First-principles data

1. amorphous InGaZnO4 (cooled at 270 K/ps), Zn atom (bonded to 4 O; 3.47 Å from the defect) at an O vacancy (charge 0; the missing O was bonded to 2 Ga and 1 Zn; nearest metals Zn at 1.6 Å, Ga at 1.8 Å, Ga at 1.8 Å, Zn at 3.2 Å and In at 3.4 Å): HSE06 on r2SCAN geometries (remark: such values missed their lab check; a learned potential made the glass) ⁶⁷Zn quadrupolar coupling constant C_Q 22.0 MHz